DFT results

crystal	symmetry	case	functional	remark	result
hexagonal DySH	No. 187	-	PBEsol+SOC	-	density of states within about 0.2 eV of the Fermi level 2.397 states/eV per atom; largest spin moment on one atom 4.746 μB; largest orbital moment on one atom, in size 2.938 μB
orthorhombic Pb2Ir2Mg	No. 59	-	r2SCAN meta-GGA	-	density 13.41 g/cm³; mean distance to the nearest neighbour 2.771 Å; lattice constant a 4.453 Å; lattice constant b 4.548 Å; lattice constant c 10.06 Å; mean distance from the Pb site to its first shell of neighbours 2.978 Å
orthorhombic BiWTi2Zr4	No. 38	-	DFT (PBEsol)	-	elastic Debye temperature 238.8 K
Ag2MnSiSe4	I-4	-	PBEsol+U	-	net magnetic moment 0.00 μB/atom
monoclinic CrZr5N6	No. 12	on the lattice of Ti5CrN6	DFT (PBEsol)	-	density of states within about 0.4 eV of the Fermi level 0.427 states/eV per atom
cubic xenon (Xe)	No. 225	at 8 GPa	GAM	-	hole mass (harmonic mean over directions) 0.700 m_e
cubic Lu2CaO4	No. 227	-	CAM-B3LYP	without LO-TO splitting	highest zone-center phonon frequency 596 cm-1
monoclinic Be2Cd5STe6	No. 8	-	HSE06 hybrid DFT	-	calculated band gap 1.80 eV